First-principles data

formula, symmetry, case, method, theoretical band-gap energy [eV]
cubic Cs2NaAsBr6, Fm-3m, on the lattice of Cs2NaInBr6, GLLB-SC, 4.21
monoclinic C3BrN, P2_1/m, at 2 GPa, r2SCAN+rVV10+SOC, 3.31
monoclinic ordered CdS0.8Se0.2, Cm, +4.5% uniaxial strain along [010], M08-HX, 3.88
hexagonal TiSTe, P-6m2, at 3 GPa, HSE06+D3(BJ), 0.00